r2SCAN+rVV10 predicts that a top Ga atom (originally bonded to 3 N and 2 Cl) carrying 1 H (the surface has 1 Cl fewer) on GaN(0001):Cl (3 Cl per 4 top Ga) (1.05 nm² supercell) (remark: the polar slab has an unscreened field) has a Bader atomic charge of Ga of 1.47 e, a Ga atom outward displacement of 0.07 angstrom, a shortest gallium–surface bond length of 1.97 angstrom and a number of remaining Ga–surface bonds of 3.